Within PBEsol on HSE06 geometries, Sc on Al's site next to Zr on Al's site in wurtzite AlN [P63mc] (charge -1, spin 1, about Cs symmetry, nucleus: Al with 4 N at 1.80 to 1.91 Å, 3.2 Å from the atom with the most spin, mean of 2 alike) (remark: the isotropic part lacks core polarization) is found to have a ²⁷Al isotropic hyperfine coupling constant of 11.3 MHz and a ²⁷Al anisotropic hyperfine constant b (A∥ = a + 2b) of 0.64 MHz.

Substitutional Hf on the Al site complexed with substitutional Zn on the Al site in corundum (aluminum(III) oxide) (charge +1, spin 1/2, about C1 symmetry, nucleus: Al with 6 O at 1.83 to 1.99 Å, 1.95 Å from the atom with the most spin) was studied in PBEsol on HSE06 geometries (remark: HSE06, which gave the structure, may spread the hole too far; the isotropic part lacks core polarization), where its ²⁷Al isotropic hyperfine coupling constant equals -7.75 MHz and its ²⁷Al anisotropic hyperfine constant b (A∥ = a + 2b) equals 0.48 MHz.